Simulation summary

Q: What does LAK on r2SCAN geometries give for P-4m2 InAlP$_2$ with 6.8×10²⁰ Sn atoms/cm³ occupying 6.25% of the Al positions (atomically ordered alloy, neutral dopants on a regular lattice, r2SCAN cell of the dopant-free crystal, SOC off) (remark: not checked against measurements)?
A: The computed band centre of the majority-spin Sn s impurity band in the band gap above the VBM is 2.00 eV, the computed E$_{min}$ − E$_{VBM}$ of the majority-spin Sn s in-gap band is 1.87 eV, the computed upper edge of the majority-spin Sn s in-gap level relative to the VBM is 2.09 eV, the occupation of the majority-spin Sn s level in the band gap is 100 % and the Sn-projected weight of the majority-spin Sn s level within the bandgap is 30 %.